Simulation summary

Formula; System; Theory; Remark; Result
clean surface of InGaZnO₄ in the amorphous phase; "surface O atom (bonded to Ga, and to C of the adsorbate; 0.4 Å above the adsorbate-free surface's top heavy atom) beside intact adsorbed CO2, θ = 0.86 nm⁻²"; r2SCAN ΔSCF on r2SCAN+rVV10 geometries; "its lab check passed, but had no case like this; one small patch, and a learned potential made the glass; a bond of the surface opens"; "O 1s binding energy (referenced to the vacuum level of the adsorbate-free surface, calibrated to one measured line) 538.00 eV; O 1s BE shift from the substrate signal 1.97 eV; initial-state component of the O 1s binding energy shift with respect to the substrate line 0.64 eV; final-state contribution to the O 1s core-level shift relative to the substrate peak 1.33 eV"
clean Co(0001) surface; "O atom (in C8H10O2Ru; bonded to C, and to Co of the surface; one of 2 alike) of the adsorbed product of the step Ru(dmbd)(CO)3 → Ru(dmbd)(CO)2* + CO* (dmbd = 2,3-dimethylbutadiene), θ = 1.19 nm⁻²"; PBEsol ΔSCF on r2SCAN+rVV10 geometries; "its lab check passed, but had no case like this; the product may have lower forms"; O 1s core-level binding energy (CLBE, Fermi-level reference, aligned to one measured peak) 530.97 eV
gaseous osmium tetroxide (OsO4); "O atom (bonded to Os; one of 4 alike), isolated molecule"; r2SCAN ΔSCF on r2SCAN+rVV10 geometries; its lab check passed, but lacked some of these elements; "O 1s BE (vs. E_vac, one-point calibration to experiment) 539.39 eV; ΔE_B(O 1s) relative to O bound to 2 H in H₂O(g) -0.51 eV; initial-state O 1s chemical shift referenced to O bonded to 2 H atoms in the free H₂O molecule 2.43 eV; core-hole screening part of the O 1s CLS relative to O coordinated to 2 H in an isolated H₂O molecule -2.94 eV"
TiN(111) slab capped by a complete O plane in place of the next N plane, with one O–H bond per three capping O atoms; "surface O atom (bonded to H and 3 Ti; level with the surface's top heavy atom; one of 4 alike)"; RPBE ΔSCF on r2SCAN+rVV10 geometries; "its lab check passed, but had no case like this; an idealized termination"; O 1s core-level binding energy (CLBE, Fermi-level reference, aligned to one measured peak) 532.45 eV
p(2×2) asymmetric-dimer reconstruction of clean Si(100); "O atom (bonded to C; O-C 1.15 Å; one of 2 alike) of intact adsorbed Co(CO)3(NO), θ = 0.85 nm⁻²"; HSE06 ΔSCF on r2SCAN+rVV10 geometries; "its lab check passed, but had no case like this; less sure, as electrons probably drifted into a level that the hole pulls down"; O 1s binding energy (referenced to the vacuum level of the adsorbate-free surface, calibrated to one measured line) 538.04 eV
(001)-oriented anatase TiO₂ after surface hydroxylation (4.7 × 10¹⁴ terminal OH groups/cm²); "surface O atom (bonded to Ti, and to Ti of the adsorbate; 0.3 Å above the adsorbate-free surface's top heavy atom) beside the adsorbed product of the step O-Ti(OiPr)3* + H2O → O-Ti(OH)(OiPr)2* + iPrOH (earlier: Ti(OiPr)4 binds at O-H and loses OiPr as iPrOH), θ = 0.78 nm⁻²"; HSE06 ΔSCF on r2SCAN+rVV10 geometries; "its lab check passed, but had no case like this; the real surface's full reconstruction is left out; the product may have lower forms"; "O 1s binding energy (referenced to the vacuum level of the adsorbate-free surface, calibrated to one measured line) 535.47 eV; O 1s BE shift from the substrate signal -0.28 eV"
bare cubic TaN(100), distorted; "O atom (in C3H5O2; bonded to C, and to Ta of the surface; one of 2 alike) of reacted EtCOOH (split into C3H5O2 (on Ta) and H (on Ta)), coverage 0.65 per nm²"; r2SCAN ΔSCF on r2SCAN+rVV10 geometries; "its lab check passed, but had no case like this; the thin slab distorts; the surface is metastable, as it has a lower form; the slab is probably too thin, so it may be 0.4 eV off; other products may be lower"; O 1s core-level binding energy (CLBE, Fermi-level reference, aligned to one measured peak) 532.52 eV
Al2O3 on 4H-SiC(0001); mean line of the regular O atoms inside the amorphous Al2O3 in a stack; r2SCAN ΔSCF on HSE06 geometries; one small model of the interface; XPS binding energy of O 1s with respect to the valence band edge of 4H-SiC, calibrated to a single experimental line 530.97 eV
CH₃-functionalized a-SiO₂ with 4.1 Si-CH₃ sites per nm²; "O atom (in C2H4O; bonded to C, and to Si of the surface) of reacted MeCHO (turned into C3H7O (with CH3 from the slab, on Si)), θ = 0.69 nm⁻²"; PBEsol ΔSCF on r2SCAN+rVV10 geometries; "its lab check passed, but had no case like this; one small patch, and a learned potential made the glass; other products may be lower"; "O 1s binding energy (referenced to the vacuum level of the adsorbate-free surface, calibrated to one measured line) 536.87 eV; O 1s BE shift from the substrate signal -0.43 eV"
hydroxylated (111)-oriented MgO slab with 13.1 bridged OH groups per nm²; "surface O atom (bonded to H and 3 Mg; level with the surface's top heavy atom; one of 12 alike)"; r2SCAN ΔSCF on r2SCAN+rVV10 geometries; -; "O 1s BE (vs. E_vac, one-point calibration to experiment) 534.41 eV; O 1s BE shift from the substrate signal 2.18 eV; initial-state component of the O 1s binding energy shift with respect to the substrate line 1.09 eV; final-state contribution to the O 1s core-level shift relative to the substrate peak 1.09 eV"
bare NiSi(010), in the setting Pnma, whose b is the shortest axis; O atom (bonded to Mo, and to Si of the surface) of intact adsorbed MoOCl4, coverage 0.89 per nm²; RPBE ΔSCF on r2SCAN+rVV10 geometries; "its lab check passed, but had no case like this; the thin slab distorts; the surface is metastable, as it has a lower form; at best metastable, as a reacted form is lower"; O 1s core-level binding energy (CLBE, Fermi-level reference, aligned to one measured peak) 530.55 eV
bare Ir(111); "O atom (in OS; bonded to S, and to Ir of the surface) of reacted SOCl2 (split into OS (on Ir) and 2 × Cl (on Ir)), coverage 0.98 per nm²"; PBEsol ΔSCF on r2SCAN+rVV10 geometries; other products may be lower; O 1s core-level binding energy (CLBE, Fermi-level reference, aligned to one measured peak) 530.31 eV